Simulation summary

PBEsol on r2SCAN geometries predicts that Co on Ru's site at the coherent twin boundary on (10-12) in Ru (elemental ruthenium) in P6<sub>3</sub>/mmc (remark: not checked against measurements; this method finds another magnetic state) has an E<sub>seg</sub> at the tighter in-plane site of the fault, negative for binding of -0.503 eV.
CCSD(T)//PBE0-D3(BJ) predicts that the gas-phase reaction Zr(nBu)(NMe2)3 → Zr(NMe2)3 + nBu (remark: not checked against measurements) has a ΔH<sub>diss</sub>(298 K) of the bond of 292.9 kJ/mol.
transition-state theory on rev-vdW-DF2 with r2SCAN+rVV10's prefactor gives a Ru monomer on bare GaN(10-10) (remark: the same calculation in r2SCAN+rVV10 missed its lab check on barriers) a rate constant k<sub>hop</sub>(25 °C) per path, second easiest direction of 2.2e-10 s⁻¹, a rate constant k<sub>hop</sub>(100 °C) per path, second easiest direction of 5.8e-06 s⁻¹, a rate constant k<sub>hop</sub>(250 °C) per path, second easiest direction of 0.64 s⁻¹ and a rate constant k<sub>hop</sub>(400 °C) per path, second easiest direction of 400 s⁻¹.
transition-state theory on HSE06-D3(BJ)//r2SCAN+rVV10 predicts that the reaction HfI4 → HfI3* + I* on NH<sub>2</sub>/NH-terminated amorphous Si<sub>3</sub>N<sub>4</sub> (4.3 NH<sub>2</sub>/nm², 4.3 NH/nm²) (1.16 nm² supercell, gas pressure 10 Pa) (remark: r2SCAN+rVV10 missed its lab check on sticking probabilities; includes a surface proton's move; its edge-sharing tetrahedra may be unusually reactive; one patch of a glass that a learned potential made; the saddle may be that of another motion; the slab has a lower form; with estimated vibrations) has a lg(k/s⁻¹) for the reaction starting from the adsorbed state, 250 °C of -6.7.